Simulation summary

According to r²SCAN+rVV10, neutral antisite Se on the Sn sublattice (Se_Sn) (site 3 of 3) in trigonal ZrSn₃S₅Se₃ in P3m1, trigonal (36-atom cell, chemical potentials of the pure elements) (remark: doubtful: it includes the strain energy of another functional's geometry) has an E_form of 2.15 eV. According to r²SCAN+SOC, neutral antisite Ge on the Sn sublattice (Ge_Sn) in orthorhombic SnGe₅ in Pmm2, orthorhombic (24-site supercell, μ_Sn at the Sn-rich limit) (remark: doubtful: it includes the strain energy of another functional's geometry) has an E_form of -0.17 eV. At the r²SCAN+SOC level, a neutral Cu-on-Pt antisite in PtCu5 in Cm (36-atom cell, Cu-rich) (remark: doubtful: it includes the strain energy of another functional's geometry) shows an E_form of 0.02 eV. At the r²SCAN level, neutral antisite Ni on the In sublattice (Ni_In) (11-fold site) in hexagonal Sc₃Ni₂In₄ in P6̄, hexagonal (27-atom cell, chemical potentials of the pure elements) (remark: doubtful) shows an E_form of 0.40 eV.